Calculated properties

TASK run on N substituting for O near the a-Al2O3/a-In3GaZn2O8 interface, 6.9 Å into the amorphous In3GaZn2O8 from interface 1 (remark: one site in one model; a metastable level in HSE06; the glass itself may hold the carrier; the same calculation in HSE06 missed its lab check) finished: trap energy ET − EV for the 0/-1 transition, with respect to the a-In3GaZn2O8 valence band = 0.21 eV
DFT (r2SCAN) run on C on O's site near the interface of amorphous HfO2 on amorphous In3GaZn2O8, 0.5 Å into the amorphous In3GaZn2O8 from interface 1 (remark: one site in one model; a metastable level in HSE06; the glass itself may hold the carrier; includes a wider rearrangement of the stack; the same calculation in HSE06 missed its lab check) finished: trap energy ET − EV for the +3/+2 transition, with respect to the a-In3GaZn2O8 valence band = 0.80 eV